Q: What does PBEsol on r2SCAN geometries give for vacancy-mediated Co diffusion in MoP (molybdenum phosphide) (P-6m2, no. 187) (on P's site, paired with a vacancy of P) (remark: not checked against measurements; an upper bound; activation energies built on it missed their lab check)?
A: The activation energy for migration within the (001) plane is 1.79 eV, the upper bound on the migration barrier for three-dimensional diffusion is 3.18 eV and the E_saddle,max (solute hops) − E_min (solute–vacancy pair) is 0.62 eV.

Task: estimate the ωB97M-V//ωB97X-D3(BJ) result for the gas-phase dissociation TiOF2 → TiF2 + O (remark: not checked against measurements; unsure, as CCSD(T) disagrees).
Answer: bond cleavage energy at 0 K 6.50 eV

Q: What does r2SCAN-D4//ωB97X-D3(BJ) give for the gas-phase electron-impact dissociative ionization RuO(OH) + e⁻ → O⁺ + Ru(OH) + 2e⁻ (remark: not checked against measurements; a ground state's spin is unsure)?
A: The 0 K thermochemical threshold energy is 19.12 eV.

Q: What does DFT (r2SCAN) give for an O atom (bonded to 1 Ga and 3 Zn; 3.06 Å from the defect) at an O vacancy holding one H (charge +1; as H on metal; the missing O was bonded to 2 Ga and 2 Zn; nearest metals Zn at 1.6 Å, Zn at 1.9 Å, Ga at 3.1 Å, Zn at 3.1 Å and Ga at 3.2 Å) in amorphous Ga-Zn oxide (Ga:Zn = 1:1) (remark: such values missed their lab check; a learned potential made the glass; includes a lasting rearrangement of the glass; the sign means little, as η is near 1)?
A: The ¹⁷O quadrupole coupling constant (C_Q) is -1.88 MHz and the ηQ is 1.